First-principles data

Q: What does SevenNet-0 (machine-learned potential) give for MgMn2S4 (Fd-3m)?
A: The enthalpy of formation is -0.76 eV per atom.

Q: What does MACE-MPA-0 (machine-learned potential) give for Cu1 In8 Mn2 Zn1 (P422)?
A: The enthalpy of formation is 0.04 eV per atom.

Q: What does DFT (PBEsol) give for Ge3 S1 Se1 Te1 (P3m1)?
A: The enthalpy of formation is -0.18 eV per atom.

Task: estimate the DFT (PBEsol) result for ordered PbS0.25Se0.75 (Pmmm).
Answer: enthalpy of formation -0.54 eV per atom

Task: estimate the DFT (PBEsol) result for Ge2 O8 Sn1 Zr1 (P2/m).
Answer: enthalpy of formation -2.15 eV per atom

Task: estimate the DFT (PBE) result for Sc5InN6 (Cmmm).
Answer: enthalpy of formation -1.51 eV per atom

Task: estimate the r2SCAN meta-GGA result for Ag1 Au2 Sb1 (Amm2).
Answer: enthalpy of formation 0.05 eV per atom

Q: What does DFT (PBE) give for NaTl-type LiCd?
A: The enthalpy of formation is -0.26 eV per atom.

Q: What does PET-OMat-S+D3(BJ) (machine-learned potential) give for In1 N5 Sc3 Y1 (Cm)?
A: The enthalpy of formation is -1.61 eV per atom.

Task: estimate the RPBE result for Cl1 Ni1 P1 Zn1 (I-4m2).
Answer: enthalpy of formation -0.21 eV per atom

Task: estimate the DFT-LDA result for Au1 Mn1 (Pm-3m) (remark: not the ground state).
Answer: enthalpy of formation 0.22 eV per atom

Q: What does DFT (PBE) give for Cd2 Hg1 Te3 (C2221)?
A: The enthalpy of formation is -0.36 eV per atom.

Q: What does SCAN give for Ca1 Ce1 Cu1 O4 (Aem2) (remark: doubtful: it includes the strain energy of another functional's geometry)?
A: The enthalpy of formation is -2.67 eV per atom.

Task: estimate the DFT-LDA result for S1 Se1 Te5 Zn7 (Cm).
Answer: enthalpy of formation -0.47 eV per atom

Task: estimate the DFT (PBE) result for MgAgP (Pnma).
Answer: enthalpy of formation -0.31 eV per atom

Task: estimate the rev-vdW-DF2 result for ordered TiGa0.75Al0.25 (Pmmm) (remark: doubtful: it includes the strain energy of another functional's geometry).
Answer: enthalpy of formation -0.47 eV per atom